We ran transition-state theory on r²SCAN+rVV10 on the reaction AsH3 → AsH2* + H* (with the H going to the surface's O) on amorphous Al2O3 with 7.2 OH per nm² (1.11 nm² cell, gas at 10 Pa) (remark: this method missed its lab check on sticking probabilities; a lower path may exist; one patch of a glass that a learned potential made; the product can fall back, so it assumes a further step that takes 1 s; the slab has a lower form) and found that its log10(net TOF / s⁻¹) at 150 °C, without competing reactions is -12.9, its log10(net TOF / s⁻¹) at 250 °C, without competing reactions is -12.5, its log10(net TOF / s⁻¹) at 350 °C, without competing reactions is -12.3 and its log10(net TOF / s⁻¹) at 450 °C, without competing reactions is -12.1.
When HfCl4 adsorbed on a full inhibitor layer of iodoethane (bound by EtI → C2H5* + I*; 2.7 per nm²) on bare Cu(111) (1.48 nm² cell) is calculated with transition-state theory on optB88-vdW//r²SCAN+rVV10 (remark: not checked against measurements; the inhibitors move aside, over an unknown barrier; with estimated vibrations), the Arrhenius desorption activation energy of the intact molecule at 250 °C is 0.45 eV, the log10 of the molecular desorption rate constant in s⁻¹ at 150 °C is 11.5 and the log10 of the molecular desorption rate constant in s⁻¹ at 250 °C is 12.5.
We ran rev-vdW-DF2 on the reaction CH2NCH* → CH2NC* + H* on Ni/Si-terminated NiSi(111) (remark: not checked against measurements) and found that its reaction energy for separately adsorbed reactants and products is 0.12 eV.
We ran ωB97M-V//PBE0-D3(BJ) on the gas-phase reaction MoO2(tBu-amd)2 + NH3 → MoO2(NH2)(tBu-amd) + HtBu-amd (tBu-amd: N,N'-di-tert-butylacetamidinato) (remark: not checked against measurements) and found that its ΔH_298K for the reaction is 35.0 kJ mol⁻¹, its ΔG (298 K, 1 bar) is 11 kJ mol⁻¹, its ΔG (500 K, 1 bar) is -8 kJ mol⁻¹ and its ΔG (700 K, 1 bar) is -27 kJ mol⁻¹.
When an O atom (bonded to 1 In, 1 Ga and 1 Zn; 3.55 Å from the defect) at interstitial H (charge -1; as a hydroxyl; nearest metals Zn at 2.2 Å, In at 2.5 Å, In at 2.7 Å, Ga at 3.3 Å and Ga at 3.3 Å) in amorphous mixed oxide of indium, gallium and zinc in the atomic proportions 3:1:2 is calculated with LAK on r²SCAN geometries (remark: such values missed their lab check; a learned potential made the glass; the structure isn't a minimum in HSE06; it may ionize in a larger cell; metals trap two of the electrons, and in HSE06 such forms are almost never as stable as charge +1; includes a lasting rearrangement of the glass), the ¹⁷O C_Q is 4.28 MHz.
We ran r²SCAN+rVV10 on SiCl4 on amorphous InGaZnO4 with 6.9 OH/nm² (intact molecule, surface coverage 0.86 nm^-2) (remark: one small patch, and a learned potential made the glass; the surface is metastable, as it has a lower form; at best metastable, as a reacted form is lower in r2SCAN+rVV10) and found that its d_min(Cl_ads-Zn_surf) is 2.50 Å, its d_min(Si_ads-O_surf) is 1.77 Å, its minimum H-bond length, surface O-H···Cl (H···acceptor distance) is 2.45 Å and its largest Si-Cl bond length change, adsorbed minus free molecule is 0.305 Å.
We ran r²SCAN+rVV10 on HexSH adsorbed on bare monoclinic WO3(001) (intact molecule, surface coverage 0.92 nm^-2) and found that its d_min(S_ads-W_surf) is 2.82 Å, its largest C-H bond length change, adsorbed minus free molecule is 0.010 Å and its largest S-C bond length change, adsorbed minus free molecule is 0.010 Å.
We ran HSE06 on r²SCAN geometries on the recoil ejection of NH from the surface of AlN(10-10), with one F on each top Al and one H on each top N (T = 0 K, supercell area 0.93 nm², outward normal recoil of the whole NH species, with its N atom 1.60 Å deeper than the topmost atom and 3 N–Al bonds to the surface) (remark: not checked against measurements) and found that its E_removal (neutral NH to infinite separation, unrelaxed) is 7.89 eV.
When acetylacetone (enol) adsorbed on hydroxylated β-Ga2O3(010), with 5.8 terminal OH and 5.8 bridging OH per nm² (intact molecule, surface coverage 0.73 nm^-2) is calculated with r²SCAN+rVV10 (remark: at best metastable, as a reacted form is lower in r2SCAN+rVV10), the d_min(O_ads-Ga_surf) is 2.13 Å, the shortest H···O hydrogen-bond distance in O-H···O, adsorbate as donor is 2.08 Å, the largest O-H bond length change, adsorbed minus free molecule is -0.039 Å, the maximum change in C–C bond length upon adsorption is -0.011 Å and the largest C-O bond length change, adsorbed minus free molecule is 0.010 Å.
When gaseous Pt(CO)4⁺ (doublet, cation of: tetracarbonylplatinum) is calculated with ωB97X-D3(BJ), the zero-point energy is 0.849 eV.
When an O atom (bonded to 2 In and 1 Ga; 1.91 Å from the defect) at interstitial H (charge +1; as a hydroxyl; nearest metals In at 2.5 Å, In at 2.7 Å, Ga at 2.7 Å, In at 2.8 Å and In at 2.9 Å) in amorphous mixed oxide of indium, gallium and zinc in the atomic proportions 10:1:1 is calculated with HSE06 on r²SCAN geometries (remark: such values missed their lab check; a learned potential made the glass; includes a lasting rearrangement of the glass), the ¹⁷O C_Q is 5.07 MHz.
We ran GGA-PBEsol on substitutional F_O in the a-Al2O3-based stack between W(110) electrodes, O excess 6.2 nm⁻² (distance to the outermost electrode plane 1.8 Å, interface 1, neighbours: 1 Al, 3 W, sheet density 8.8×10¹³ cm⁻²) (remark: one site in one model; the defect moves or rebonds away from this site; only its sign was checked against measurements) and found that its change in n-type Schottky barrier height, ΔSBH_n (positive with rising EWF) is 0.23 eV.
We ran HSE on the N_O defect in a-In-Ga-O (In/Ga = 1/2) (Ga–O bond distances of 1.87, 1.88 and 2.04 Å at this oxygen site before the defect is introduced) (remark: a learned potential made the glass; not checked against measurements, and a related check on crystals missed; a single hole may be bound too weakly; one site in one model) and found that its donor level (0/+1) below Ec is 0.82 eV, its acceptor level (-1/0) below Ec is 0.86 eV, its donor level (0/+1) above Ev is 2.14 eV and its acceptor level (-1/0) above Ev is 2.10 eV.
We ran HSE06 on r²SCAN+rVV10 geometries on Y/Ge co-doped HfO2 (12.5/6.25 cat.%, antipolar o-phase, Pbca) with 3.12% of its O sites vacant for charge balance (zero external stress, random alloy modelled by one Hf26Y4Ge2O62 SQS) (remark: not checked against measurements) and found that its ΔE_HOMO relative to the polar Pca2_1 phase, aligned at the anions is -0.07 eV and its conduction-band-minimum shift from the polar Pca21 phase's value, anion-aligned is -0.12 eV.
We ran DFT-LDA on a bilayer of α-In2Se3-type In2S3 (fourfold side up) on α-In2Se3-type In2S3 (fourfold side down) in AbBcA CaBbC stacking (stacking listed bottom to top, anions in uppercase) (remark: not checked against measurements) and found that its valence band edge referenced to the upper vacuum level is -5.526 eV and its CBM energy referenced to the top-surface vacuum level is -4.615 eV.
When the aqueous oxidation of the Ge-Ge bond of Ge(GeH3)2(OH)-GeH3 (a cluster model of germanium) by HO2⁻ (3 further explicit waters, etchant at 1 mol/L, one-step oxidation) is calculated with r²SCAN-D4/SMD//B3LYP-D4 (remark: this method missed its lab check; the change with temperature is unreliable; ωB97M-V's barriers for Ge and SiGe are far above those from measured etch rates), the common logarithm of the transition-state theory (TST) rate per bond per second in 1 molar etchant at 80 °C is 5.9.
We ran r²SCAN on the Σ13 (111) twist grain boundary in diamond-cubic Si (remark: not checked against measurements; the cut leaves faces that lie above the crystal's plain ones) and found that its W_sep (work of separation) is 2.68 J m-2.
We ran RPBE ΔSCF on r²SCAN+rVV10 geometries on a surface Ir atom (bonded to 9 Ir, and to O of the adsorbate; 1.2 Å below the adsorbate-free surface's top heavy atom) beside intact adsorbed AlMe2(OiPr) on Ir(111)-(2×2)-O (θ = 1/4, fcc sites) (coverage 0.98 × 10¹⁴ cm⁻²) (remark: its lab check passed, but had no case like this; at best metastable, as a reacted form is lower) and found that its Fermi-referenced Ir 4f7/2 XPS binding energy calibrated to a single measured peak is 60.54 eV and its ΔEB(Ir 4f7/2) relative to the substrate line is -0.27 eV.
We ran DD-r²SCAN on a substitutional Ga impurity at the P site in ZB InP (total spin moment of 0 μB in the +4 charge state and 1 μB in the +3 charge state, with a metastable structure in the +3 charge state) (remark: it has rearranged away from the named sites; one charge is never the lowest (negative U); other motions may carry the capture; such barriers missed their lab check, and real ones can be far lower) and found that its activation barrier for capture of an electron at charge +4, Marcus model is 0.62 eV.
When the gas-phase reaction Hf(NHMe)(OMe)3 → Hf(OMe)3 + NHMe is calculated with PBE0-D3(BJ) (remark: not checked against measurements), the bond dissociation energy at 298 K (as an enthalpy) is 379.5 kJ mol⁻¹ and the reaction entropy at 298 K and 1 bar is 197 J/(mol K).
We ran rev-vdW-DF2 on Ru(chd)(CO)3 adsorbed on Ru(0001) precovered with 7.5 O per nm² (1.59 nm² cell, chd: 1,3-cyclohexadiene) and found that its Bader net charge Q_ads is -0.81 e, its adsorption-induced work function change is -0.95 eV and its highest unscaled harmonic adsorbate frequency ω_max is 3106 cm⁻¹.
When an O atom (neighbours Zn at 1.91 Å (which has 3 O), Zn at 1.95 Å (4 O), Zn at 2.00 Å (4 O), Zn at 2.07 Å (5 O); 2.73 Å from the defect) at an O vacancy (charge 0; the missing O was bonded to 1 In and 3 Zn; nearest metals In at 1.9 Å, Zn at 2.0 Å, Zn at 2.5 Å, Zn at 2.6 Å and Zn at 3.3 Å) in In-Zn-O in the amorphous phase (In:Zn at. ratio 1:2) is calculated with LAK ΔSCF on r²SCAN geometries (remark: not checked against measurements; a learned potential made the glass; the structure isn't a minimum in HSE06; includes a lasting rearrangement of the glass), the O 1s core-level shift (CLS) from the mean O binding energy in the pristine film is 0.60 eV.
When interstitial F in CoAl (Pm-3m) (most stable site, F next to 2 Al and 2 Co, F taken from HF with release of H2) is calculated with PBEsol on rescaled r²SCAN geometries (remark: not checked against measurements; run without spin, though r2SCAN would give the crystal moments), the solution energy without ZPE correction is 4.09 eV and the solution energy with zero-point vibrational energy (ZPVE) evaluated at the r2SCAN level is 4.05 eV.
We ran dielectric-dependent r²SCAN hybrid on r²SCAN geometries on Ga on As's site at the Ga core of the 30° Shockley partial in cubic gallium arsenide (GaAs) (F-43m, cubic) (Burgers vector 1/6⟨112⟩, line along ⟨110⟩, glide plane (111), core structure: glide set, with its core atoms paired along the line, one defect per 16.0 Å of line) (remark: the same calculation in r2SCAN missed its lab check in Si) and found that its segregation energy from the bulk (charge state -1) to the dislocation core (charge state 0), Fermi level at mid-gap, sign chosen so that positive means attraction is 0.76 eV.